r²SCAN+U predicts that triclinic Ba$_{3}$Sr$_{5}$Cu$_{5}$Co$_{3}$O$_{24}$ in P1 has a magnetization M of 0.00 μB/atom.

r²SCAN predicts that orthorhombic La$_{4}$Fe in Fdd2 has a magnetization M of 0.05 μB/atom.

r²SCAN gives orthorhombic Zr$_{2}$Cu$_{2}$In in Cmmm a magnetization M of 0.00 μB/atom.

r²SCAN+U gives monoclinic Co(VO)$_{2}$(PO$_{4}$)$_{2}$ in P2$_{1}$/c a magnetization M of 0.00 μB/atom.

r²SCAN gives CaLaY2Fe in P4/mmm a magnetization M of 0.00 μB/atom.

r²SCAN gives Ti8FeRh3 in P4/mmm a magnetization M of 0.01 μB/atom.

r²SCAN gives orthorhombic SrCa$_{2}$RhO$_{5}$ in Immm a magnetization M of 0.00 μB/atom.

r²SCAN gives orthorhombic Zr$_{2}$Co$_{3}$Pt$_{3}$ in Pmmm a magnetization M of 0.33 μB/atom.

r²SCAN gives trigonal Pd$_{3}$Pt$_{6}$Ag in P$\bar{3}$m1 a magnetization M of 0.20 μB/atom.

r²SCAN predicts that monoclinic La$_{8}$Co$_{4}$In in C2/m has a magnetization M of 0.04 μB/atom.

r²SCAN predicts that tetragonal CdPa$_{4}$O$_{10}$ in I4/m has a magnetization M of 0.13 μB/atom.

r²SCAN+U gives tetragonal FeVAsO$_{6}$ in P4$_{2}$nm a magnetization M of 0.00 μB/atom.

r²SCAN+rVV10 gives Mn2VS6 in C2/m a magnetization M of 0.00 μB/atom.

r²SCAN gives Y5Ag in C2/m a magnetization M of 0.20 μB/atom.

r²SCAN predicts that monoclinic MgFeCo$_{2}$C in C2/m has a magnetization M of 0.00 μB/atom.

r²SCAN+rVV10 predicts that orthorhombic CsFeScSe$_{3}$ in Cmcm has a magnetization M of 0.00 μB/atom.

r²SCAN+U+rVV10 gives orthorhombic Tl$_{2}$VI$_{2}$Br$_{4}$ in Immm a magnetization M of 0.00 μB/atom.

r²SCAN gives orthorhombic MnCoAlB$_{2}$ in Amm2 a magnetization M of 0.00 μB/atom.

r²SCAN+rVV10 predicts that hexagonal ruthenium(III) bromide in P6$_{3}$/mcm has a magnetization M of 0.07 μB/atom.

r²SCAN gives monoclinic BaFeGe$_{2}$ in C2/m a magnetization M of 0.00 μB/atom.

r²SCAN gives K3Ag2HgF9 in C2/m a magnetization M of 0.00 μB/atom.

r²SCAN predicts that tetragonal Ni$_{2}$RhPt in I$\bar{4}$m2 has a magnetization M of 0.76 μB/atom.

r²SCAN gives cubic K$_{2}$NpHfO$_{6}$ in Fm$\bar{3}$m a magnetization M of 0.00 μB/atom.

r²SCAN predicts that tetragonal GdOs$_{2}$Al$_{2}$B in P4/mmm has a magnetization M of 1.20 μB/atom.

r²SCAN+U gives trigonal Ba$_{3}$Fe$_{2}$IrO$_{9}$ in P$\bar{3}$m1 a magnetization M of 0.00 μB/atom.

r²SCAN gives Mn3Ni in Pmmn a magnetization M of 0.00 μB/atom.

r²SCAN predicts that monoclinic Li$_{3}$Ce$_{2}$TiSe$_{6}$ in C2/m has a magnetization M of 0.00 μB/atom.

r²SCAN+U predicts that rhombohedral RaNi$_{2}$(AsO$_{4}$)$_{2}$ in R$\bar{3}$ has a magnetization M of 0.00 μB/atom.

r²SCAN predicts that rhombohedral Y$_{3}$Co$_{7}$Al$_{2}$ in R$\bar{3}$m has a magnetization M of 0.00 μB/atom.

r²SCAN predicts that monoclinic CePa$_{2}$Pu$_{3}$P$_{6}$ in C2/m has a magnetization M of 1.29 μB/atom.

r²SCAN+rVV10 predicts that RbMnSe2 in I-4m2 has a magnetization M of 1.00 μB/atom.

r²SCAN+rVV10 gives rhombohedral Tl$_{3}$PaSb$_{3}$S$_{8}$ in R$\bar{3}$m a magnetization M of 0.00 μB/atom.